BeZnS₂ (P3m1) by DFT (PBEsol) -> lowest zone-center optical phonon frequency (negative if imaginary) 108.4 cm-1, mean clamped-ion dielectric constant 5.705, n∞ (orientational average) 2.388
Ti₂AlC MAX phase by r2SCAN meta-GGA -> basal-plane ρe-ph at 300 K 8.394 μΩ cm, c-axis electron-phonon resistivity at 300 K 32.36 μΩ cm, EPC constant λ 0.162, electronic mean free path at T = 300 K 15.68 nm [lab value: resistivity 36 μΩ cm (211 MAX phase, 300 K), resistivity 22.7 μΩ cm (ceramic)]